Crystal & Symmetry & Method & ρ [g/cm3] & Decomposition energy ΔEd (compound minus competing phases) [meV/atom] & Atomization energy per atom [eV atom⁻¹] & Electronic DOS g(EF) [per eV per atom] \\
\hline
Sr3TaO5 & P3, trigonal & r²SCAN & 6.06 & 63 & 6.11 & 0.15 \\